## monoclinic Ga1 In1 O4 Zn1 in #10, vacancy–tin defect pair (V_Ga–Sn_In), row-ordered Ga/Zn, charge state -2, at the In site coordinated by 6 O (2.17–2.23 Å)
r²SCAN results
remark: such values missed their lab check, which had only other elements
mean initial-state Zn 2p binding energy shift of 2 atoms at 2.9 Å from the defect centre, relative to the pristine crystal: -0.82 eV
initial-state Ga 2p core-level binding energy shift relative to the pristine crystal for an atom 4.0 Å from the defect center: -1.16 eV
mean initial-state Zn 2p binding energy shift of 2 atoms at 4.6 Å from the defect centre, relative to the pristine crystal: -1.04 eV

## wurtzite ZnO, tin–gallium defect pair (Sn_Zn–Ga_Zn), net charge +1 e
r²SCAN results
remark: such values missed their lab check, which had only other elements
mean initial-state Zn 2p binding energy shift of 2 atoms at 2.9 Å from the defect centre, relative to the pristine crystal: 0.73 eV
initial-state Zn 2p core-level binding energy shift relative to the pristine crystal for an atom 3.8 Å from the defect center: 0.38 eV
mean initial-state Zn 2p binding energy shift of 3 atoms at 4.3 Å from the defect centre, relative to the pristine crystal: 0.52 eV
initial-state Zn 2p core-level binding energy shift relative to the pristine crystal for an atom 4.4 Å from the defect center: 0.50 eV
mean initial-state Zn 2p binding energy shift of 2 atoms at 4.6 Å from the defect centre, relative to the pristine crystal: 0.43 eV